Simulation summary

Crystal & Space group & Case & Theory & Remark & Result & lab value \\
\hline
w-boron nitride & - & - & DFT (LDA) & - & Voigt–Reuss–Hill shear modulus 405.3 GPa; Hill Young's modulus EH 905.3 GPa; C11 980.1 GPa; C12 137.3 GPa; C13 57.04 GPa & BN (cubic, F-43m): shear modulus = 409 GPa; BN (phase not stated): Young's modulus = 33.9 GPa (ceramic, 296 K, hot-pressed, perpendicular orientation) \\
Ca2TiRuO6 & Pmm2 & - & DFT-PBEsol & doubtful & magnetic moment 0.07 μB/atom & - \\
SbVS4 & P63/mmc & FM state & PBE+D3(BJ) & - & calculated energy gap 0.00 eV & - \\
Mn2FeMoO6 & P1 & - & PBE+U & - & magnetic moment 0.40 μB/atom & - \\